Relaxed structures from a DFT study of the reaction Si-O + H2S → Si-SH + H-O of one molecule with one Si-O bond in phosphosilicate glass with one P to eight Si (modelled as Si32P4O74)

They can include metastable forms, forms that only their symmetry keeps from distorting, and reference structures, such as a clean host or a free molecule. Many lattices were held, and may come from another functional. Learned potentials proposed many of the starting structures, and made any amorphous part.

A cell of the film with the gas or its products, at a minimum along the reaction's path (2 H, 74 O, 4 P, 1 S and 32 Si atoms), relaxed in r2SCAN+rVV10:
113
Lattice="12.0731 -0.0934 -0.0073 -0.094 11.4388 0.0469 -0.0072 0.0464 11.8446" pbc="T T T"
O 0.432 0.678 0.112
O 3.077 1.084 0.106
Si 4.089 6.016 0.15
O 5.627 1.682 0.289
O 1.365 3.104 0.347
Si 7.199 1.411 0.431
O 7.522 4.855 0.44
Si 8.618 10.203 0.396
O 9.972 11.067 0.356
O 7.367 11.233 0.515
Si 1.647 1.543 0.669
Si 1.465 4.646 0.742
O 4.068 9.905 0.75
O 10.035 2.768 0.78
P 6.949 6.155 0.759
O 3.018 5.07 0.884
O 5.418 6.15 1.103
O 8.652 9.259 1.716
O 7.703 2.155 1.792
O 7.625 6.838 2.006
H 5.84 3.818 2.054
O 6.1 8.896 2.063
Si 9.208 2.638 2.178
O 0.725 4.838 2.192
Si 4.69 9.637 2.194
O 1.62 1.282 2.254
O 0.777 7.403 2.377
Si 7.551 8.399 2.519
O 9.414 4.022 3.01
O 4.908 11.055 2.982
P 0.591 6.135 3.064
O 3.71 8.696 3.095
O 9.725 1.471 3.159
S 5.358 4.055 3.282
Si 1.171 0.377 3.488
O 1.859 10.424 3.596
O 11.592 11.32 3.603
H 5.744 2.844 3.696
O 11.248 5.863 3.715
O 7.768 8.544 4.115
Si 10.316 0.418 4.209
Si 10.327 4.602 4.208
O 1.642 5.851 4.207
Si 2.833 9.37 4.289
O 9.187 10.669 4.572
Si 5.069 11.125 4.597
O 1.588 1.315 4.735
O 11.354 3.484 4.797
O 4.837 1.215 5.037
O 6.572 10.747 5.002
Si 7.919 9.844 5.103
O 2.021 8.286 5.17
O 3.924 10.162 5.23
O 9.394 5.094 5.441
Si 2.388 6.719 5.363
O 4.02 6.664 5.351
O 10.639 1.118 5.64
Si 11.227 2.542 6.123
O 5.116 3.333 6.229
Si 1.715 1.421 6.31
P 4.7 1.852 6.462
O 6.095 5.692 6.634
Si 5.011 6.879 6.628
O 3.173 1.983 6.725
O 5.844 8.244 6.687
O 8.077 9.445 6.673
O 7.664 3.623 6.839
O 1.87 6.086 6.764
O 0.583 2.418 6.86
Si 9.092 4.378 6.869
O 1.47 11.325 6.926
Si 6.192 4.174 7.142
O 10.229 3.262 7.159
O 5.453 1.187 7.516
Si 6.897 8.97 7.692
O 4.06 6.874 7.948
O 9.09 5.441 8.075
O 3.508 10.569 8.064
Si 2.707 6.001 8.155
P 2.018 10.937 8.341
O 6.127 10.176 8.436
O 3.187 4.498 8.526
O 5.799 4.086 8.701
O 1.284 9.588 8.667
O 7.465 8.001 8.866
Si 4.736 10.501 9.169
O 1.929 0.55 9.296
O 11.411 5.656 9.283
O 1.85 6.593 9.364
Si 4.423 4.186 9.549
Si 9.824 5.447 9.518
O 4.87 0.318 10.105
O 4.314 9.224 10.09
Si 0.464 6.477 10.177
Si 0.635 9.445 10.195
O 11.523 10.435 10.243
O 4.098 2.832 10.304
O 9.631 4.043 10.269
O 9.253 6.733 10.324
O 10.567 1.541 10.384
Si 8.08 7.84 10.354
O -0.018 7.995 10.43
O 4.551 5.417 10.595
O 8.514 9.291 10.923
O 8.056 2.061 11.037
Si 11.191 0.241 11.136
Si 4.392 1.475 11.11
Si 9.569 2.65 11.058
O 1.888 9.591 11.208
O 6.975 7.27 11.437
Si 3.405 9.065 11.415
O 0.697 5.627 11.521
O 3.419 7.506 11.813

A cell of the film with the gas or its products, at a minimum along the reaction's path (2 H, 74 O, 4 P, 1 S and 32 Si atoms), relaxed in r2SCAN+rVV10:
113
Lattice="12.0731 -0.0934 -0.0073 -0.094 11.4388 0.0469 -0.0072 0.0464 11.8446" pbc="T T T"
Si 4.07 5.964 0.095
O 0.307 0.664 0.286
Si 6.997 0.919 0.321
O 5.465 1.389 0.272
Si 8.571 10.049 0.255
O 7.554 4.955 0.426
O 9.849 11.003 0.435
O 1.195 3.122 0.468
Si 1.55 1.559 0.725
Si 1.428 4.683 0.733
O 3.958 9.861 0.708
O 3.02 4.974 0.813
P 6.911 6.221 0.753
O 9.648 2.882 0.985
O 5.378 6.13 1.063
O 8.428 9.283 1.661
O 7.463 0.813 1.873
O 7.499 6.896 2.043
O 0.733 5.034 2.179
O 5.883 8.876 2.211
Si 4.499 9.677 2.197
O 1.719 1.248 2.297
O 0.793 7.595 2.322
H 7.094 1.516 2.441
Si 9.143 3.175 2.49
Si 7.389 8.459 2.553
S 7.085 3.643 2.902
O 4.731 11.132 2.897
O 10.014 4.443 3.007
P 0.783 6.338 3.049
O 3.426 8.86 3.098
O 11.473 0.285 3.38
Si 1.005 0.509 3.525
O 9.453 1.938 3.493
O 1.474 10.468 3.84
O 2.053 6.051 3.937
H 7.218 3.133 4.144
O 11.671 6.093 4.069
O 7.73 8.677 4.12
Si 10.162 0.699 4.235
Si 10.689 4.833 4.405
Si 2.641 9.511 4.365
O 9.055 10.913 4.534
Si 4.95 11.256 4.498
O 1.423 1.458 4.767
O 4.779 1.386 4.853
O 6.435 10.837 4.924
O 11.567 3.612 5.011
Si 7.83 10.015 5.065
O 3.779 10.363 5.188
Si 2.556 6.792 5.29
O 4.178 6.806 5.309
O 2.04 8.329 5.294
O 9.582 5.21 5.535
O 10.666 1.202 5.697
O 5.118 3.437 6.137
Si 11.285 2.588 6.25
Si 1.701 1.462 6.333
P 4.688 1.946 6.315
O 3.17 2.062 6.638
O 2.003 5.968 6.578
O 8.026 9.636 6.644
O 7.68 3.672 6.661
O 6.148 5.758 6.676
Si 5.068 6.947 6.658
O 5.871 8.317 6.736
O 1.505 11.329 6.847
Si 9.113 4.401 6.868
O 0.593 2.386 7.045
Si 6.222 4.208 7.083
O 10.22 3.281 7.236
O 5.461 1.209 7.305
Si 6.931 9.062 7.707
O 4.037 6.881 7.916
Si 2.71 5.942 8.046
O 3.447 10.433 8.031
O 8.98 5.368 8.138
P 1.98 10.909 8.279
O 3.237 4.47 8.467
O 6.109 10.209 8.487
O 5.843 4.04 8.642
O 1.143 9.623 8.6
O 7.539 8.055 8.836
Si 4.666 10.427 9.149
O 1.924 0.547 9.214
O 1.722 6.501 9.168
O 11.316 5.482 9.34
Si 4.468 4.169 9.499
Si 9.725 5.289 9.574
O 4.68 0.307 9.978
Si 0.396 6.423 10.084
O 4.291 9.154 10.085
Si 0.537 9.428 10.14
O 4.145 2.847 10.306
O 9.435 3.916 10.332
Si 8.117 7.763 10.322
O 11.972 7.859 10.267
O 11.482 10.466 10.326
O 9.171 6.566 10.368
O 4.576 5.418 10.53
O 10.426 1.556 10.64
O 8.842 9.076 10.88
Si 4.258 1.427 11.04
O 1.822 9.508 11.12
O 7.852 1.973 11.227
Si 11.089 0.217 11.274
Si 9.334 2.611 11.259
O 6.948 7.352 11.434
Si 3.333 8.994 11.375
O 0.74 5.666 11.465
O 7.205 10.889 11.69
O 2.891 1.178 11.831
O 3.345 7.434 11.772

A cell of the film after the reaction (2 H, 74 O, 4 P, 1 S and 32 Si atoms), relaxed in r2SCAN+rVV10:
113
Lattice="12.0731 -0.0934 -0.0073 -0.094 11.4388 0.0469 -0.0072 0.0464 11.8446" pbc="T T T"
Si 4.068 5.968 0.106
O 0.301 0.672 0.293
Si 6.995 0.945 0.302
O 5.463 1.415 0.255
Si 8.561 10.059 0.251
O 7.549 4.946 0.415
O 9.84 11.013 0.426
O 1.206 3.124 0.472
Si 1.552 1.558 0.727
Si 1.429 4.685 0.739
P 6.913 6.214 0.746
O 3.971 9.871 0.707
O 3.019 4.985 0.833
O 9.633 2.872 0.98
O 5.382 6.128 1.066
O 8.427 9.29 1.658
O 7.461 0.877 1.855
O 7.514 6.892 2.029
O 0.724 5.037 2.179
O 5.887 8.862 2.205
Si 4.51 9.676 2.195
O 1.725 1.248 2.298
O 0.779 7.599 2.337
H 7.047 1.56 2.419
Si 9.136 3.157 2.49
Si 7.395 8.452 2.546
S 7.091 3.664 2.935
O 4.754 11.127 2.9
O 10.023 4.418 3.002
P 0.768 6.337 3.055
O 3.434 8.86 3.092
O 11.481 0.279 3.381
Si 1.012 0.507 3.526
O 9.45 1.92 3.492
O 1.487 10.469 3.838
O 2.036 6.046 3.946
O 11.655 6.083 4.071
O 7.733 8.666 4.114
Si 10.167 0.686 4.234
H 7.24 3.151 4.174
Si 10.683 4.814 4.404
Si 2.651 9.509 4.361
O 9.07 10.891 4.531
Si 4.965 11.25 4.502
O 1.426 1.456 4.769
O 4.788 1.378 4.862
O 6.45 10.833 4.928
O 11.567 3.601 5.018
Si 7.84 10.001 5.063
O 3.792 10.356 5.186
Si 2.551 6.79 5.291
O 4.174 6.791 5.306
O 2.047 8.331 5.292
O 9.567 5.184 5.528
O 10.665 1.192 5.698
O 5.115 3.432 6.142
Si 1.701 1.455 6.336
P 4.69 1.94 6.322
Si 11.283 2.576 6.254
O 3.171 2.053 6.642
O 1.991 5.982 6.586
O 8.033 9.619 6.642
O 7.674 3.66 6.686
O 6.15 5.752 6.673
Si 5.068 6.941 6.651
O 5.87 8.312 6.722
O 1.506 11.32 6.845
Si 9.11 4.388 6.873
O 0.592 2.375 7.049
Si 6.215 4.205 7.091
O 10.217 3.268 7.241
O 5.462 1.208 7.318
Si 6.929 9.053 7.699
O 4.04 6.88 7.912
Si 2.705 5.955 8.049
O 3.448 10.428 8.03
O 8.992 5.37 8.133
P 1.982 10.905 8.278
O 3.218 4.478 8.47
O 6.109 10.203 8.477
O 5.825 4.049 8.648
O 1.145 9.621 8.607
O 7.53 8.044 8.829
Si 4.669 10.425 9.145
O 1.928 0.548 9.208
O 1.73 6.527 9.177
O 11.325 5.501 9.335
Si 4.447 4.173 9.501
Si 9.736 5.3 9.57
O 4.682 0.306 9.975
Si 0.403 6.434 10.091
O 4.297 9.153 10.085
Si 0.543 9.435 10.15
O 4.116 2.845 10.293
O 9.453 3.929 10.334
Si 8.111 7.764 10.317
O 11.977 7.868 10.29
O 11.487 10.473 10.331
O 9.178 6.578 10.363
O 4.557 5.416 10.538
O 10.432 1.564 10.633
O 8.82 9.088 10.872
Si 4.249 1.427 11.031
O 1.831 9.52 11.125
O 7.853 1.979 11.19
Si 9.335 2.617 11.248
Si 11.088 0.225 11.274
O 6.944 7.344 11.426
Si 3.341 9.001 11.378
O 0.747 5.663 11.464
O 7.194 10.904 11.702
O 2.888 1.167 11.829
O 3.35 7.443 11.784

A cell of the film with the gas or its products, at a minimum along the reaction's path (2 H, 74 O, 4 P, 1 S and 32 Si atoms), relaxed in r2SCAN+rVV10:
113
Lattice="11.4814 -0.0971 -0.2241 -0.0976 11.6864 0.1578 -0.2229 0.1594 11.5289" pbc="T T T"
O 10.362 3.432 -0.149
Si 5.204 1.017 -0.039
O 9.048 8.344 0.012
Si 3.505 8.146 0.141
O 7.777 3.545 0.292
Si 11.238 2.202 0.383
O 10.245 0.914 0.546
Si 9.175 4.352 0.458
O 8.353 10.827 0.914
O 2.177 0.136 1.038
O 3.057 9.387 1.035
P 5.855 7.005 1.076
O 4.287 7.059 1.097
O 1.395 4.928 1.216
O 6.505 8.311 1.165
O 0.386 8.219 1.334
O 5.491 1.098 1.552
O 10.658 10.397 1.575
P 9.56 11.499 1.678
O 9.471 4.733 1.984
Si 2.622 10.553 2.042
O 0.372 2.726 2.07
O 6.284 6.069 2.236
P 1.388 3.925 2.265
O 2.74 3.153 2.46
Si 0.064 9.309 2.47
O 9.319 0.309 2.842
O 5.246 3.825 2.909
O 3.881 10.97 2.926
Si 5.065 0.45 2.976
O 1.433 10 2.985
H 6.008 8.898 3.217
O 10.752 8.523 3.432
Si 6.165 5.017 3.483
Si 3.949 3.105 3.553
Si 9.211 4.817 3.571
O 1.013 4.475 3.684
O 4.338 1.587 3.881
O 7.648 4.548 3.858
O 6.224 11.516 3.899
O 9.604 6.279 4.124
S 5.096 8.655 4.175
O 10.117 3.695 4.296
Si 10.585 7.457 4.622
O 5.466 5.564 4.847
Si 0.206 3.703 4.883
O 3.479 3.912 4.866
H 5.918 7.863 4.874
O 0.758 2.182 4.964
O 3.04 6.571 5.178
O 7.97 9.899 5.197
O 0.5 6.938 5.335
Si 6.963 11.165 5.273
Si 3.999 5.314 5.516
O 7.764 0.851 5.57
O 9.964 8.267 5.858
O 1.94 8.968 5.918
O 10.326 0.883 5.979
Si 1.899 7.351 6.032
Si 0.432 1.241 6.258
O 0.464 4.396 6.323
O 1.136 11.541 6.276
Si 8.609 8.964 6.359
Si 8.902 1.363 6.562
O 5.991 10.835 6.555
O 3.584 10.889 6.7
O 8.759 2.954 6.762
O 7.6 7.757 6.779
Si 2.053 10.317 6.781
O 3.958 5.088 7.117
O 4.731 8.676 7.248
P 4.828 10.133 7.286
O 0.792 2.146 7.585
O 2.051 6.85 7.58
O 8.988 9.871 7.627
O 8.443 5.364 7.679
Si 0.535 3.748 7.828
O 8.787 0.697 8.047
Si 7.694 6.755 8.044
Si 8.983 3.889 8.064
Si 2.877 5.605 8.238
O 1.718 9.95 8.319
O 10.593 3.905 8.363
O 1.781 4.447 8.595
Si 9.463 11.031 8.628
O 11.065 11.265 8.56
O 6.235 6.468 8.655
O 4.953 10.708 8.741
O 8.582 7.529 9.145
O 8.113 3.283 9.3
O 3.792 5.962 9.54
Si 0.898 10.725 9.471
Si 5.378 5.783 9.825
O 1.958 0.186 9.907
O 5.725 4.216 9.917
O 9.165 10.66 10.146
Si 5.196 10.136 10.249
Si 6.917 3.24 10.396
O 10.869 7.226 10.368
O 6.758 9.822 10.4
O 4.278 8.829 10.505
O 6.203 1.808 10.639
Si 9.269 7.278 10.57
O 0.471 9.722 10.647
O 8.793 5.855 11.125
O 1.97 7.612 11.056
Si 2.074 1.15 11.193
O 3.534 1.869 11.157
O 0.79 2.15 11.167
Si 8.16 9.936 11.171
O 5.893 6.394 11.268
Si 0.502 8.237 11.291
O 4.753 11.3 11.263

A cell of the film after the reaction (2 H, 74 O, 4 P, 1 S and 32 Si atoms), relaxed in r2SCAN+rVV10:
113
Lattice="11.4814 -0.0971 -0.2241 -0.0976 11.6864 0.1578 -0.2229 0.1594 11.5289" pbc="T T T"
O 10.419 3.446 -0.141
O 8.967 8.352 0.012
Si 3.539 8.214 0.134
O 7.83 3.542 0.276
Si 11.283 2.219 0.409
Si 9.225 4.349 0.475
O 10.264 0.947 0.574
P 5.986 7.111 0.753
O 2.236 0.094 0.922
O 4.42 7.025 0.863
O 8.349 10.871 0.906
O 6.49 8.45 1.089
O 3.269 9.382 1.2
O 1.468 4.933 1.304
O 5.598 1.041 1.394
O 0.342 8.312 1.372
O 6.577 5.954 1.595
O 10.625 10.459 1.68
P 9.528 11.559 1.7
O 9.546 4.661 2.008
O 0.47 2.702 2.086
Si 2.705 10.625 2.056
P 1.46 3.915 2.341
Si 0.099 9.405 2.528
O 2.831 3.179 2.57
O 9.227 0.401 2.836
Si 5.2 0.555 2.883
O 5.104 4.47 3.033
H 6.385 8.162 2.985
O 1.487 10.097 2.972
O 3.838 11.237 3.006
Si 6.28 5.57 3.21
Si 4.113 3.329 3.582
Si 9.207 4.921 3.56
O 10.884 8.645 3.56
O 4.816 1.89 3.718
O 7.608 4.807 3.75
O 1.027 4.442 3.753
O 6.285 11.413 3.755
O 9.648 6.407 3.998
S 5.846 7.474 4.021
O 10.076 3.847 4.412
Si 10.641 7.489 4.644
O 0.632 2.188 5.017
Si 0.17 3.74 4.958
O 3.541 3.82 5.004
O 8.057 9.875 5.118
Si 6.978 11.082 5.158
O 3.064 6.456 5.413
O 0.51 6.867 5.354
O 7.65 0.752 5.628
O 5.516 5.335 5.664
Si 3.909 5.141 5.858
O 9.993 8.225 5.921
O 10.231 0.876 6.03
O 1.859 8.908 5.965
H 5.872 6.134 6.083
Si 1.867 7.289 6.136
O 5.866 10.546 6.229
Si 0.343 1.231 6.304
Si 8.636 8.971 6.338
O 1.047 11.524 6.292
O 0.495 4.385 6.415
Si 8.787 1.329 6.592
O 3.509 10.829 6.647
O 8.577 2.918 6.724
O 7.58 7.815 6.776
Si 1.968 10.289 6.781
O 4.553 8.548 7.135
P 4.751 9.996 7.128
O 3.585 4.796 7.39
O 8.494 5.414 7.5
O 0.739 2.124 7.634
O 8.966 9.905 7.603
O 1.895 6.833 7.707
Si 0.442 3.714 7.914
Si 8.871 3.911 7.964
Si 7.681 6.733 7.967
O 8.717 0.704 8.099
O 10.447 3.812 8.331
O 1.662 9.954 8.332
Si 2.637 5.582 8.446
O 6.167 6.297 8.355
O 5.068 10.606 8.534
Si 9.431 11.043 8.641
O 11.029 11.297 8.572
O 1.508 4.484 8.873
O 7.962 3.471 9.225
O 8.473 7.448 9.169
Si 0.888 10.794 9.47
O 3.717 6.069 9.574
Si 5.327 5.887 9.673
O 1.975 0.282 9.802
O 5.643 4.377 10.109
Si 5.177 10.189 10.107
O 9.166 10.623 10.151
O 10.838 7.396 10.341
Si 6.867 3.365 10.402
O 4.181 8.957 10.419
O 6.731 9.904 10.367
O 6.173 1.915 10.518
Si 9.239 7.305 10.574
O 0.517 9.863 10.725
O 6.028 6.854 10.809
O 4.685 11.416 11.006
Si 2.096 1.187 11.133
O 3.526 1.962 11.136
O 1.943 7.724 11.14
O 0.796 2.155 11.155
O 8.878 5.875 11.18
Si 8.114 9.962 11.179
Si 0.474 8.361 11.33
Si 4.977 1.241 11.359

A cell of the film with the gas or its products, at a minimum along the reaction's path (2 H, 74 O, 4 P, 1 S and 32 Si atoms), relaxed in r2SCAN+rVV10:
113
Lattice="12.0731 -0.0934 -0.0073 -0.094 11.4388 0.0469 -0.0072 0.0464 11.8446" pbc="T T T"
O 0.297 0.656 0.113
O 2.943 1.038 0.1
Si 4.017 5.933 0.188
O 5.486 1.629 0.311
O 1.252 3.075 0.362
Si 8.488 10.163 0.412
O 9.852 11.01 0.359
Si 7.059 1.38 0.465
O 7.519 4.812 0.469
O 7.248 11.203 0.551
Si 1.52 1.508 0.667
O 3.936 9.858 0.75
O 9.899 2.721 0.791
Si 1.375 4.615 0.766
P 6.88 6.079 0.783
O 2.937 5.002 0.934
O 5.353 6.003 1.136
O 8.531 9.222 1.734
O 7.559 2.136 1.821
O 7.521 6.791 2.037
O 5.976 8.832 2.036
Si 9.07 2.604 2.188
O 0.629 4.817 2.21
Si 4.58 9.597 2.185
O 1.502 1.239 2.252
O 0.647 7.387 2.386
Si 7.425 8.358 2.524
O 4.819 11.025 2.942
O 9.289 3.983 3.027
P 0.471 6.119 3.075
O 3.613 8.675 3.119
O 9.589 1.432 3.169
Si 1.046 0.333 3.481
O 1.734 10.38 3.598
O 11.466 11.278 3.589
O 11.128 5.822 3.712
O 7.614 8.526 4.123
Si 10.196 0.38 4.207
Si 10.217 4.563 4.215
O 1.524 5.852 4.221
Si 2.74 9.364 4.306
O 9.083 10.621 4.587
Si 4.967 11.152 4.552
O 1.455 1.272 4.728
O 11.244 3.444 4.8
O 4.729 1.258 4.933
O 6.463 10.769 4.984
Si 7.782 9.833 5.1
O 1.958 8.283 5.215
O 3.821 10.206 5.213
O 3.912 6.615 5.363
Si 2.276 6.704 5.384
O 9.282 5.05 5.451
O 10.54 1.071 5.639
Si 11.124 2.498 6.123
O 5.017 3.349 6.169
Si 1.617 1.393 6.3
P 4.604 1.86 6.375
H 11.051 9.149 6.361
H 9.775 7.69 6.502
O 6.014 5.678 6.634
Si 4.901 6.842 6.641
O 3.077 1.98 6.667
O 5.705 8.224 6.707
O 7.933 9.422 6.67
O 1.771 6.044 6.774
S 11.062 7.889 6.822
O 0.481 2.381 6.86
O 7.555 3.592 6.858
Si 8.989 4.331 6.881
O 1.382 11.3 6.929
Si 6.081 4.151 7.131
O 10.121 3.209 7.161
O 5.363 1.168 7.408
Si 6.771 8.939 7.707
O 3.962 6.808 7.968
O 9.012 5.406 8.076
O 3.407 10.527 8.076
Si 2.591 5.96 8.171
P 1.92 10.909 8.349
O 6.02 10.151 8.459
O 3.041 4.453 8.556
O 5.657 4.048 8.679
O 1.179 9.564 8.669
O 7.343 7.961 8.874
Si 4.623 10.444 9.19
O 1.833 0.525 9.3
O 11.31 5.57 9.341
O 1.734 6.581 9.366
Si 9.715 5.399 9.537
Si 4.296 4.133 9.552
O 4.757 0.27 10.111
O 4.209 9.159 10.099
Si 0.358 6.442 10.195
Si 0.516 9.393 10.19
O 11.419 10.399 10.247
O 3.985 2.772 10.296
O 9.484 3.99 10.267
O 9.138 6.692 10.327
O 10.419 1.492 10.39
Si 7.956 7.79 10.366
O 11.923 7.859 10.428
O 4.442 5.348 10.614
O 8.366 9.246 10.943
Si 11.061 0.198 11.138
Si 4.267 1.424 11.116
O 7.91 2.021 11.061
Si 9.425 2.604 11.069
O 1.779 9.499 11.201
Si 3.298 8.989 11.424
O 0.641 5.618 11.546
O 6.864 7.196 11.457
O 3.369 7.439 11.855

A cell of the film with the gas or its products, at a minimum along the reaction's path (2 H, 74 O, 4 P, 1 S and 32 Si atoms), relaxed in r2SCAN+rVV10:
113
Lattice="12.0731 -0.0934 -0.0073 -0.094 11.4388 0.0469 -0.0072 0.0464 11.8446" pbc="T T T"
O 5.635 1.592 0.033
O 3.463 7.32 0.032
O 0.497 0.557 0.215
Si 4.11 5.867 0.244
Si 7.177 1.339 0.348
O 1.469 2.973 0.455
O 7.644 4.773 0.476
Si 8.669 10.186 0.542
O 9.994 11.09 0.536
O 7.375 11.164 0.471
Si 1.756 1.396 0.7
O 4.112 9.796 0.665
Si 1.513 4.538 0.764
P 7.017 6.053 0.761
O 9.972 2.703 0.926
O 3.042 4.984 1.074
O 5.491 5.994 1.123
O 7.551 2.069 1.756
O 8.628 9.339 1.925
O 7.688 6.797 1.987
O 6.075 8.767 2.05
O 0.57 4.786 2.08
Si 4.686 9.563 2.136
Si 9.027 2.526 2.244
O 1.836 1.027 2.265
O 0.572 7.342 2.324
Si 7.534 8.337 2.534
O 4.927 10.985 2.898
P 0.339 6.06 2.966
O 3.668 8.663 3.027
O 9.12 3.883 3.137
O 9.492 1.336 3.23
O 11.626 -0.076 3.427
Si 1.154 0.226 3.475
O 10.959 5.762 3.513
O 1.659 10.193 3.707
O 7.693 8.423 4.147
Si 10.269 0.331 4.202
Si 10.144 4.524 4.203
O 1.264 5.745 4.196
Si 2.825 9.26 4.283
Si 5.064 11.089 4.516
O 9.221 10.525 4.649
O 1.574 1.177 4.711
O 11.24 3.443 4.736
O 4.857 1.196 4.927
O 6.572 10.704 4.93
H 6.28 7.849 5.093
Si 7.882 9.76 5.104
O 3.858 10.2 5.144
O 3.758 5.973 5.166
O 2.18 8.074 5.163
Si 2.211 6.46 5.289
O 9.338 5.064 5.504
O 10.671 1.044 5.607
O 5.464 7.971 5.612
Si 11.214 2.493 6.067
O 5.104 3.243 6.226
Si 4.843 6.625 6.215
Si 1.692 1.345 6.28
P 4.715 1.748 6.383
O 6.056 5.599 6.497
O 7.929 9.192 6.606
O 3.186 1.822 6.689
O 0.605 2.433 6.754
O 1.687 5.988 6.753
O 7.648 3.562 6.894
Si 9.083 4.304 6.923
O 1.304 11.299 6.97
O 10.22 3.173 7.138
Si 6.164 4.121 7.119
O 5.497 1.034 7.39
O 3.994 6.905 7.588
Si 2.684 6.031 8.039
O 3.324 10.425 8.014
Si 7.44 9.533 8.118
O 9.121 5.324 8.163
O 5.852 9.818 8.173
H 7.563 0.599 8.333
P 1.87 10.864 8.361
O 3.187 4.552 8.473
O 5.768 4.105 8.679
O 1.109 9.539 8.708
S 8.476 11.237 8.795
O 7.732 8.205 9.021
Si 4.588 10.251 9.05
O 1.861 0.467 9.338
O 11.498 5.567 9.258
O 1.911 6.675 9.288
Si 4.369 4.109 9.502
Si 9.921 5.355 9.57
O 4.827 0.101 9.951
O 4.046 2.648 10.045
O 4.198 9.009 10.018
Si 0.561 6.398 10.137
Si 0.578 9.338 10.275
O 9.775 3.982 10.377
O 9.363 6.63 10.395
O 11.467 10.318 10.42
O 10.669 1.509 10.541
Si 8.241 7.777 10.486
O -0.02 7.862 10.496
O 4.469 5.204 10.689
Si 4.379 1.322 10.903
O 8.119 2.027 11.039
Si 9.629 2.601 11.172
O 8.733 9.117 11.22
O 1.871 9.45 11.241
Si 11.221 0.175 11.28
O 0.912 5.468 11.403
O 7.025 7.147 11.418
Si 3.387 8.906 11.405
O 3.119 1.011 11.845

A cell of the film after the reaction (2 H, 74 O, 4 P, 1 S and 32 Si atoms), relaxed in r2SCAN+rVV10:
113
Lattice="12.0731 -0.0934 -0.0073 -0.094 11.4388 0.0469 -0.0072 0.0464 11.8446" pbc="T T T"
O 5.64 1.565 0.07
O 0.505 0.537 0.178
Si 4.1 5.862 0.195
Si 7.189 1.331 0.368
O 1.433 2.978 0.384
O 7.614 4.768 0.429
Si 8.68 10.166 0.529
O 10.009 11.067 0.517
O 7.395 11.159 0.496
O 4.109 9.778 0.648
Si 1.739 1.412 0.665
Si 1.492 4.537 0.722
P 6.998 6.048 0.738
O 9.983 2.703 0.911
O 3.03 4.966 1.007
O 5.468 5.991 1.089
O 7.569 2.077 1.766
O 8.647 9.281 1.882
O 7.665 6.766 1.974
O 6.093 8.775 2.044
O 0.587 4.776 2.067
Si 4.697 9.549 2.113
O 1.79 1.094 2.243
Si 9.051 2.535 2.24
O 0.61 7.337 2.3
Si 7.547 8.307 2.534
O 4.904 10.984 2.869
P 0.384 6.057 2.951
O 3.674 8.651 3.01
O 9.163 3.901 3.116
O 9.52 1.349 3.227
Si 1.146 0.271 3.457
O 11.018 5.768 3.531
O 11.535 11.348 3.49
O 1.712 10.257 3.663
O 7.748 8.396 4.124
Si 10.26 0.321 4.205
Si 10.178 4.532 4.197
O 1.347 5.747 4.154
Si 2.818 9.27 4.24
Si 5.081 11.097 4.476
O 9.197 10.529 4.631
O 1.571 1.216 4.695
O 11.256 3.436 4.738
O 4.844 1.19 4.898
O 6.564 10.669 4.91
O 2.152 8.111 5.141
Si 7.877 9.707 5.083
O 3.906 10.151 5.133
O 3.821 6.101 5.156
Si 2.249 6.494 5.266
O 9.364 5.074 5.491
O 10.666 1.037 5.611
O 5.483 8.106 5.865
H 4.932 8.89 6.025
Si 11.207 2.487 6.068
O 5.101 3.277 6.145
Si 1.694 1.367 6.267
P 4.717 1.783 6.344
Si 4.873 6.687 6.275
O 6.089 5.648 6.448
O 7.965 9.219 6.61
O 3.191 1.855 6.659
O 1.717 5.978 6.711
O 0.595 2.428 6.766
O 7.636 3.575 6.833
Si 9.075 4.309 6.897
O 1.339 11.303 6.93
Si 6.159 4.157 7.049
O 10.205 3.172 7.129
O 5.507 1.09 7.358
O 4.005 6.819 7.661
Si 2.664 5.974 8.036
O 3.347 10.434 7.997
O 9.085 5.315 8.149
Si 7.447 9.543 8.108
O 5.854 9.851 8.142
H 7.581 0.609 8.307
P 1.886 10.872 8.33
O 3.126 4.484 8.478
O 5.734 4.128 8.601
O 1.125 9.546 8.671
S 8.463 11.242 8.826
O 7.699 8.204 9.005
Si 4.603 10.265 9.048
O 11.463 5.567 9.232
O 1.873 0.478 9.303
O 1.876 6.642 9.261
Si 4.364 4.101 9.468
Si 9.889 5.349 9.552
O 4.839 0.109 9.953
O 4.212 9.014 10
O 4.097 2.649 10.057
Si 0.524 6.397 10.111
Si 0.577 9.343 10.233
O 9.756 3.975 10.361
O 9.337 6.626 10.377
O 11.469 10.327 10.368
O 10.664 1.507 10.528
Si 8.222 7.78 10.468
O -0.034 7.874 10.451
O 4.471 5.221 10.632
Si 4.397 1.323 10.919
O 8.114 2.018 11.045
Si 9.624 2.597 11.162
O 8.73 9.126 11.176
O 1.871 9.451 11.2
Si 11.219 0.167 11.253
O 0.858 5.485 11.393
O 7.012 7.162 11.411
Si 3.383 8.901 11.379
O 3.117 1.023 11.84
O 3.436 7.359 11.837
